Compound & System & Theory & Remark & Result \\
\hline
gaseous MoCl3Br & name: bromotrichloromolybdenum & G0W0@ωB97X-D3(BJ)//ωB97X-D3(BJ) & not checked against measurements & IE of occupied level 1, numbered from the top with degenerate levels merged 9.1 eV; IE of occupied level 2, numbered from the top with degenerate levels merged 11.2 eV; IE of occupied level 3, numbered from the top with degenerate levels merged 11.6 eV; IE of occupied level 4, numbered from the top with degenerate levels merged 11.9 eV; IE of occupied level 5, numbered from the top with degenerate levels merged 12.2 eV; IE of occupied level 6, numbered from the top with degenerate levels merged 12.6 eV \\
a-InGaZnO (In:Ga:Zn = 3:2:1) & O atom (bonded to 2 In and 1 Ga; 3.12 Å from the defect) at an O vacancy (charge 0; the missing O was bonded to 3 In and 1 Ga; nearest metals In at 1.9 Å, In at 2.1 Å, In at 2.4 Å, Ga at 2.4 Å and Ga at 3.7 Å) & r2SCAN & not checked against measurements; a learned potential made the glass; it may ionize in a larger cell; with the core hole its sign may differ & initial-state O 1s core-level shift (CLS) from the mean O binding energy in the defect-free film -0.74 eV; defect-induced initial-state shift in the O 1s binding energy of the same atom -0.11 eV \\
hexagonal GaN & complex formed by a missing N atom and a Mn atom occupying a Ga lattice site, charge +2, spin 3/2, about Cs symmetry, nucleus: Ga with 3 N at 1.89 Å, 3.45 Å from the atom with the most spin & PBEsol on HSE06 geometries & may be spin-contaminated & ⁶⁹Ga quadrupole coupling constant 85.6 MHz; site spin magnetisation (Voronoi-cell integration) -0.100 electrons \\
iridium (100) surface, bare before adsorption, with 3.4 × 10¹⁴ S atoms/cm² adsorbed & reaction S(g) → S(surface), 1.18 nm² supercell & rev-vdW-DF2//r²SCAN+rVV10 & r2SCAN+rVV10 missed its lab check & average ΔE of reaction over the coverage range from zero to the present coverage -6.02 eV \\
bare Ni(111) & O atom (in ClMoO2; bonded to Mo, and to Ni of the surface; one of 2 alike) of the adsorbed product of the step MoO2Cl2 → MoO2Cl* + Cl*, coverage 1.20 per nm² & RPBE ΔSCF on r²SCAN+rVV10 geometries & its lab check passed, but had no case like this; the product may have lower forms & O 1s binding energy (referenced to the Fermi level, calibrated to one measured line) 530.05 eV \\
interstitial O near the interface of amorphous ZrO2 on amorphous Al2O3 & 0.2 Å into the amorphous Al2O3 from interface 2, bonded to 1 Al + 1 O + 2 Zr at charge 0, bonded to 2 Al + 1 Zr at charge -2, Fermi level at the VBM of amorphous ZrO2, against O2 molecules & HISS & one site in one model; the defect moves or rebonds away from this site; not converged with the cell's size; its depth differs with its charge; not checked against measurements & E^f (q = -2) 5.72 eV \\
a-In-Zn-O (cation ratio In:Zn = 1:5) & In atom (bonded to 6 O; 3.94 Å from the defect) at an O vacancy holding one H (charge -1; as H on metal; the missing O was bonded to 1 In and 3 Zn; nearest metals Zn at 1.9 Å, Zn at 2.0 Å, Zn at 2.1 Å, In at 2.6 Å and Zn at 3.1 Å) & r2SCAN & such values missed their lab check, which had only other elements; a learned potential made the glass; metals trap two of the electrons, and in HSE06 such forms are almost never as stable as charge +1 & indium-115 quadrupolar coupling C_Q 203 MHz; EFG tensor asymmetry 0.69 \\
adsorbed Mn monomer on Mo(110) stretched biaxially by 1.5% & - & RPBE & the same calculation in r2SCAN+rVV10 missed its lab check on metal adatoms & adsorption energy relative to the free atom (negative = bound) -2.843 eV \\